DFT results

| Formula | System | Functional | Remark | Result |
|---|---|---|---|---|
| α-cristobalite SiO<sub>2</sub>(101) surface with 4.9 single silanol groups/nm² | reaction O-H* + SiMe3(NHSiMe3) → O-SiMe2(NHSiMe3)* + CH4 (first ligand exchange), cell area 1.63 nm² | r2SCAN+rVV10 | not checked against measurements | adsorption energy prior to reaction (negative values indicate binding) -0.95 eV; reaction energy from separated reactants to separated products -2.13 eV; E(adsorbed products before desorption) − E(separated reactants) -2.34 eV; desorption energy E<sub>des</sub> of the gaseous product 0.21 eV |
| otherwise H-passivated Si(001)-2×1 surface with rebonded SB steps | reaction SiF4(g) → SiF3* + F* (dissociative adsorption) at two neighbouring rebonded atoms at a step's foot (bare Si and bare Si), 4.73 nm² supercell | rev-vdW-DF2//r2SCAN+rVV10 | not checked against measurements | adsorption energy prior to reaction, negative for binding -0.09 eV; ΔE<sub>rxn</sub> from the separated reactants to the product -2.17 eV |